Calculated properties

According to r2SCAN meta-GGA, a Si dangling bond (backed by two Si and one Ge, a model of the Pb1 centre) with P in place of the Si near the interface of SiO2 on Si0.75Ge0.25(001) strained to the silicon lattice (1.0 Å from interface 1 on the Si0.75Ge0.25 side) (remark: one site in one model; not checked against measurements) has a passivation reaction energy (negative if exothermic) exchanging atoms with black P and Si (Fermi level at mid-gap of Si0.75Ge0.25) of -1.44 eV.